Simulation summary

| Compound | Space group | Case | Theory | Remark | Result |
|---|---|---|---|---|---|
| GaInZnO4 | Cmcm | n-type carriers | r²SCAN + SOC | - | maximum S²σ/τ at 300 K 1.9 ×10¹⁰ W/(m K² s); maximum S²σ/τ at 600 K 5.3 ×10¹⁰ W/(m K² s); maximum S²σ/τ at 900 K 9.6 ×10¹⁰ W/(m K² s) |
| NaPF6 | Fm-3m | holes | r²SCAN + SOC | The holes are so heavy that they may hop rather than move in bands, which the calculation assumes | maximum S²σ/τ at 300 K 19 ×10¹⁰ W/(m K² s); maximum S²σ/τ at 600 K 17 ×10¹⁰ W/(m K² s); maximum S²σ/τ at 900 K 14 ×10¹⁰ W/(m K² s) |
| α-Zr2O9P2 | - | holes | HSE06 + SOC | - | maximum S²σ/τ at 300 K 10 ×10¹⁰ W/(m K² s); maximum S²σ/τ at 600 K 19 ×10¹⁰ W/(m K² s); maximum S²σ/τ at 900 K 22 ×10¹⁰ W/(m K² s) |
| YLa4N5 | I4 | holes | r²SCAN + SOC | The undoped crystal's own electrons and holes change the coefficient by 10 μV/K or more up to 10¹⁹ per cm³ at 600 K and up to 10²⁰ at 900 K, and the second set's often at heavier doping and lower temperature too. Those values, of which some even have their sign reversed, hang on the gap, and on giving electrons and holes the same relaxation time. r2SCAN usually makes a gap too narrow. HSE06 gives these bands a gap of 0.92 eV | maximum S²σ/τ at 300 K 21 ×10¹⁰ W/(m K² s); maximum S²σ/τ at 600 K 48 ×10¹⁰ W/(m K² s); maximum S²σ/τ at 900 K 74 ×10¹⁰ W/(m K² s) |
| Zn3MgS4 | P-43m | holes | r²SCAN + SOC | - | maximum S²σ/τ at 300 K 19 ×10¹⁰ W/(m K² s); maximum S²σ/τ at 600 K 53 ×10¹⁰ W/(m K² s); maximum S²σ/τ at 900 K 90 ×10¹⁰ W/(m K² s) |
| Sn3O4 | P42/mbc | n-type carriers | HSE06 + SOC | - | peak thermoelectric power factor per relaxation time at 300 K for a thermopower magnitude of 100 μV/K or more 2.3 ×10¹⁰ W/(m K² s); peak thermoelectric power factor per relaxation time at 600 K for a thermopower magnitude of 100 μV/K or more 8.4 ×10¹⁰ W/(m K² s) |
| ZrHf2N4 | Cmcm | holes | HSE06 + SOC | - | maximum S²σ/τ at 300 K 7.8 ×10¹⁰ W/(m K² s); maximum S²σ/τ at 600 K 20 ×10¹⁰ W/(m K² s); maximum S²σ/τ at 900 K 37 ×10¹⁰ W/(m K² s) |
| alpha-Al2SrO4 | - | holes | r²SCAN + SOC | The holes are so heavy that they may hop rather than move in bands, which the calculation assumes | maximum S²σ/τ at 300 K 4.7 ×10¹⁰ W/(m K² s); maximum S²σ/τ at 600 K 6.0 ×10¹⁰ W/(m K² s); maximum S²σ/τ at 900 K 6.9 ×10¹⁰ W/(m K² s) |
| BaVO6P | P21/c | holes | HSE06 + SOC | The holes are so heavy that they may hop rather than move in bands, which the calculation assumes | maximum S²σ/τ at 300 K 4.4 ×10¹⁰ W/(m K² s); maximum S²σ/τ at 600 K 5.7 ×10¹⁰ W/(m K² s); maximum S²σ/τ at 900 K 6.6 ×10¹⁰ W/(m K² s) |
| Sr6Si2NF | Fm-3m | electrons | HSE06 + SOC | - | peak thermoelectric power factor per relaxation time at 900 K for a thermopower magnitude of 100 μV/K or more 20 ×10¹⁰ W/(m K² s) |
| Ag2HgSnS4 | I-42m | holes | HSE06 + SOC | - | peak thermoelectric power factor per relaxation time at 300 K for a thermopower magnitude of 100 μV/K or more 11 ×10¹⁰ W/(m K² s) |
| Ca5Si2N6 | C2/c | n-type carriers | HSE06 + SOC | - | maximum S²σ/τ at 300 K 4.3 ×10¹⁰ W/(m K² s); maximum S²σ/τ at 600 K 13 ×10¹⁰ W/(m K² s); maximum S²σ/τ at 900 K 21 ×10¹⁰ W/(m K² s) |